Simulation summary

At the transition-state theory on r²SCAN+rVV10 level, the reaction [C2H5O]* + Hf(NEtMe)4 → NEtMe* + [C2H5O]Hf(NEtMe)3 (Hf(NEtMe)4 = tetrakis(ethylmethylamido)hafnium) at a full inhibitor layer of ethanol (bound by EtOH + OH* → C2H5O* + H2O; 5.9 per nm²), less one molecule per cell, on a-HfO2 with a surface OH coverage of 6.7 per nm² (10 Pa gas pressure, 1.19 nm² cell) (remark: not checked against measurements; crowded by its periodic images; from a constrained structure, not a true saddle; one patch of a glass that a learned potential made; with estimated vibrations) shows a Arrhenius activation energy of the reaction from the adsorbed state (250 °C) of 2.03 eV, a log10 of the prefactor of the reaction from the adsorbed state in s⁻¹ (250 °C) of 12.0 and a log10 of the rate constant of the reaction from the adsorbed state in s⁻¹ (250 °C) of -7.6.